Calculated properties

formula; system; method; remark; result
bond-switching model of amorphous SiO2 at normal density; reaction Si-O + HBr → Si-Br + H-O of one molecule with one Si-O bond, at one 1.62 Å bond picked for a low transition state, with the attacked Si bonded to 4 O, and the leaving O to 2 Si at an angle of 122° to the bond, with the molecule beside it, before it reacts; r2SCAN+rVV10; the glass is a bond-switching model; "Si–O distance for the scissile bond (attacked to departing atom) 1.64 Å; distance of the molecule's bromine atom from the attacked silicon atom 3.56 Å; separation between the incoming molecule's Br and the transferred H 1.44 Å; O(leaving)–H(transferred) distance 1.83 Å"
Hf2Si2O5N2 glass; reaction Si-O + HCl → Si-Cl + H-O of one molecule with one Si-O bond, at one 1.61 Å bond picked for a low transition state, with the attacked Si bonded to 3 O and 1 N, and the leaving O to 2 Si at an angle of 176° to the bond, in the product; r2SCAN+rVV10; "a learned potential made the glass; the attacked bond doesn't fully break"; "Si–O distance for the scissile bond (attacked to departing atom) 1.88 Å; distance of the molecule's chlorine atom from the attacked silicon atom 2.13 Å; separation between the incoming molecule's Cl and the transferred H 3.80 Å; O(leaving)–H(transferred) distance 1.06 Å"